Computed values

With rev-vdW-DF2, we obtain for CO2 adsorbed on Rh(111) precovered with 6.0 O per nm² (1.01 nm² cell) a longest O-C bond length in the adsorbate of 1.18 angstrom. With ωB97M-V/C-PCM//B3LYP-D4, we obtain for Ge–Ge oxidation in Ge(OH)3–GeH3 (Ge cluster model) by CH3CO3H(aq) (3 extra explicit H2O, [etchant] = 1 M, multistep oxidation pathway) (remark: this method missed its lab check; ωB97M-V's barriers for Ge and SiGe are far above those from measured etch rates) a largest free energy barrier at 25 °C measured from the reactants or any preceding minimum of 127.3 kJ mol⁻¹ and a log10 of the pseudo-first-order Eyring rate constant per bond in s⁻¹ at 25 °C and 1 mol/L etchant of -9.5. With RPBE-D3//r2SCAN+rVV10, we obtain for H2O adsorbed on Si-CH3-terminated a-SiO2 (4.1 Si-CH3 nm⁻²) (molecular adsorption, coverage 0.69 nm⁻²) (remark: not checked against measurements; one small patch, and a learned potential made the glass) an adsorption energy, negative when adsorption is favourable of -0.37 eV. Calculations on a two-atom system of uncharged Pd and Xe in free space (lowest state identified, spin-unrestricted SCF) with scalar-relativistic r2SCAN yield a ⟨S²⟩ at 2.4 Å of 0.00. With r2SCAN+rVV10, we obtain for the Mo/o-Hf0.5Zr0.5O2/Mo stack in short circuit ((001)-oriented Pca2_1 film, (110)-oriented metal) (8 cation planes thick, ordered alloy, bcc Mo strained to fit the film, abrupt single-domain model, polarization counted from cubic fluorite, with La in place of all the outermost cations and 1/2 O removed for each outermost cation at its top interface, polarized away from the top interface, planes counted from the interface that the polarization points away from) (remark: not checked against measurements) an average cation charge from Bader analysis in cation layer 1 of 1.98 e, an average cation charge from Bader analysis in cation layer 2 of 2.65 e, an average cation charge from Bader analysis in cation layer 3 of 2.67 e, an average cation charge from Bader analysis in cation layer 4 of 2.67 e, an average cation charge from Bader analysis in cation layer 5 of 2.67 e and an average cation charge from Bader analysis in cation layer 6 of 2.67 e. Calculations on the gas-phase dissociative ionization e⁻ + AlMe2F → AlMeF + CH3⁺ + 2 e⁻ with ωB97M-V//ωB97X-D3(BJ) (remark: not checked against measurements) yield an Eth (thermochemical, 0 K) of 13.38 eV. With r2SCAN+rVV10, we obtain for EtOH adsorbed on Si(100)-(2×1), with one NH2 and one H on each dimer, and every NH2 on the same side of the row (molecular adsorption, coverage 0.85 nm⁻²) an adsorption-induced deformation energy of the surface of 0.05 eV, an adsorbate deformation energy of 0.04 eV, an interaction energy (E_int) of the distorted fragments, adsorbate and surface of -0.73 eV and a nonlocal correlation contribution to the adsorption energy (dispersion) of -0.18 eV. With PBE0-D3(BJ)/SMD//B3LYP-D4, we obtain for the solution-phase reaction HF + GeF(OH)2(OSiH3) → SiH3(OH) + GeF2(OH)2 (solvent: water) (solutes in molecular (undissociated) form, 1 M in pure water, implicit solvation only) (remark: checked against only a few measurements; the continuum hydrates HF too weakly) a Gibbs free energy of reaction at 25 °C of -16.2 kJ mol⁻¹. With r2SCAN meta-GGA, we obtain for an In atom (bonded to 6 O; 2.73 Å from the defect) at interstitial H (charge -1; as a hydroxyl; nearest metals Ga at 2.6 Å, In at 2.6 Å, In at 2.6 Å, In at 2.7 Å and In at 3.2 Å) in amorphous In-Ga oxide (In:Ga = 1:1) (remark: not checked against measurements; a learned potential made the glass; it may ionize in a larger cell; metals trap two of the electrons, and in HSE06 such forms are almost never as stable as charge +1; without the cell's charged background, about 0.2 eV higher per unit of positive charge; with the core hole its sign may differ) an initial-state In 1s binding energy relative to the average for indium in the defect-free film of -0.40 eV and an initial-state contribution to the In 1s binding energy shift, referenced to the same atom with no defect present of -0.41 eV. With LDA + Kubo-Greenwood on PBEsol geometries, we obtain for randomly placed Si atoms on Hf sites in HfSi2 in Cmcm (5.9 per 100 lattice sites, or 18% of the Hf sites, atoms at rest, averaged over directions) (remark: not checked against measurements; many defects may have changed form on relaxing) a ρ0 of 139 μΩ cm and a residual electrical resistivity normalized by defect concentration of 24 μΩ cm per % of sites. With DFT-LDA, we obtain for B-doped wurtzite Al0.75Sc0.25N with B on 8.33% of cation sites ((0001) layer biaxially strained by +2%, one Al32Sc12B4N48 quasirandom cell, no configurational averaging) (remark: not checked against measurements) a piezoelectrically stiffened longitudinal sound velocity along the c axis of 8.75 km s⁻¹. Calculations on boron replacing zirconium in HZO (HfZrO4) in P21, #4 (ordered alloy) with HSE06 hybrid DFT (remark: the host's gap may be too narrow; not checked against measurements) yield a (3+/2+) thermodynamic transition level above the valence band edge of 1.11 eV, a (3+/2+) thermodynamic transition level below the conduction band edge of 4.64 eV, a (2+/−) thermodynamic transition level above the valence band edge of 1.12 eV and a (2+/−) thermodynamic transition level below the conduction band edge of 4.62 eV. Calculations on the gas-phase dissociation GaHMe⁺ → GaH + CH3⁺ with ωB97M-V//ωB97X-D3(BJ) (remark: not checked against measurements) yield a dissociation energy D_0 of 4.78 eV. Calculations on one F atom replacing one O atom in a-Ga2O3 (site-averaged) with HSE06 hybrid DFT (remark: a learned potential made the glass; not checked against measurements) yield a (+/−) thermodynamic transition level below the conduction band edge of 0.03 eV. Calculations on Ga interstitial in a-InGaZnO4 (EF − E_VBM = Eg/2) with r2SCAN+rVV10 on r2SCAN geometries (remark: not checked against measurements; a learned potential made the glass) yield a charge state with the lowest formation energy of 3 e. With RPBE, we obtain for Ru at the Σ5 (310)[001] symmetric tilt grain boundary in fcc Cu (one solute atom per 0.81 nm²) (remark: the same calculation in r2SCAN missed its lab check) an energy change on moving the solute from a substitutional site in bulk Cu to the most stable segregation site of -0.08 eV. Calculations on O-deficient site (V_O) with 2 H added, close to the a-Al2O3/a-SiO2 interface (z = 0.6 Å into amorphous Al2O3, with z = 0 at interface 1) with TASK (remark: one site in one model; a metastable level in HSE06; includes a wider rearrangement of the stack; the same calculation in HSE06 missed its lab check) yield a +2/+1 CTL referenced to the VBM of amorphous Al2O3 of 4.31 eV and a +1/0 CTL referenced to the VBM of amorphous Al2O3 of 0.03 eV. With transition-state theory on optB88-vdW//r2SCAN+rVV10 (no better than guessing on published processes), we obtain for the initial uptake of tetrakis(ethylmethylamido)hafnium after the inhibitor acetylacetone (enol) (100 Pa; a layer with a one-molecule gap in each cell wherever it stays) on bare W(110) versus amorphous Si3N4 with 4.3 NH2 and 4.3 NH per nm² (precursor at 10 Pa) (remark: r2SCAN+rVV10 missed its lab check on sticking probabilities; first steps on ideal surfaces, not a film's selectivity; one patch of a glass that a learned potential made; the slab has a lower form; this approach missed its lab check on selectivity; uptake on W(110) is rough) a log10 of the relative uptake rate on W(110) versus Si3N4 at 150 °C of 20.2, a log10 of the relative uptake rate on W(110) versus Si3N4 at 250 °C of 15.8 and a log10 of the relative uptake rate on W(110) versus Si3N4 at 350 °C of 12.8. Calculations on InGaZnO4 (space group R3m) doped with 1.4×10²¹ cm⁻³ Hf on 11.1% of the In sites (Ga/Zn layer-ordered crystal, periodic neutral dopants on Cs sites, pristine r2SCAN cell, no SOC) with LAK on r2SCAN geometries (remark: the same calculation in HSE06 missed its lab check; another form is close in energy, and other methods may prefer it) yield a calculated electron-induced band gap change in the pristine host (jellium model, equal carrier density) of 0.017 eV, an absorption-edge upshift ΔE (undoped host + jellium, same electron concentration n) of 1.343 eV, an electron optical effective mass (undoped host, same electron concentration, jellium background) of 0.465 m_e and an unscreened free-carrier plasma energy of the undoped crystal with as many electrons and a uniform neutralising background of 2.01 eV. With scalar-relativistic CCSD(T), we obtain for a two-atom system of uncharged N and Bi in free space (energies in the center-of-mass system, collision at zero impact parameter, lowest state found) (remark: not checked against measurements) a distance of closest approach r0 at E = 1000 eV of 0.492 angstrom and a distance of closest approach r0 at E = 3000 eV of 0.3273 angstrom. With ωB97M-V without VV10//ωB97X-D3(BJ), we obtain for gaseous NbH (name: niobium monohydride) (remark: not checked against measurements) an α_iso (static, electronic) of 13.0 Å3. With HSE06 on r2SCAN geometries, we obtain for a Zn atom (bonded to 4 O; to 5 O without the defect; 2.65 Å from the defect) at an O vacancy holding two H (charge +2; as one H on metal and a hydroxyl; the missing O was bonded to 2 In, 1 Ga and 1 Zn; nearest metals In at 1.6 Å, Ga at 2.4 Å, In at 2.5 Å, Zn at 2.8 Å and In at 3.7 Å) in amorphous mixed oxide of indium, gallium and zinc in the atomic proportions 4:1:1 (remark: such values missed their lab check; a learned potential made the glass) a ⁶⁷Zn C_Q of 29.5 MHz. Calculations on CH3O* on CH2CHCH2-precovered Mo(110), 2.7 CH2CHCH2 nm⁻² (in-plane cell area 1.12 nm²) with rev-vdW-DF2 yield a q_Bader(ads) of -0.64 e, an adsorption-induced work function change of -0.30 eV and a highest adsorbate normal-mode frequency (harmonic approximation) of 2990 cm⁻¹. Calculations on the complex formed by lithium replacing zinc and an oxygen vacancy in wurtzite zinc oxide (in the q = -1 charge state) with r2SCAN meta-GGA (remark: the vacancy's electrons may be shared out unevenly) yield a ⟨q_Bader⟩ over 3 Zn atoms at 2.3 Å from the defect centre of 0.87 e, a ⟨q_Bader⟩ over 3 O atoms at 2.4 Å from the defect centre of -1.31 e, a Bader atomic charge at a single O site (distance to defect centre: 3.0 Å) of -1.27 e, a Bader atomic charge at a single Zn site (distance to defect centre: 3.3 Å) of 1.26 e, a ⟨q_Bader⟩ over 4 O atoms at 3.3 Å from the defect centre of -1.27 e and a ⟨q_Bader⟩ over 2 Zn atoms at 3.7 Å from the defect centre of 1.27 e.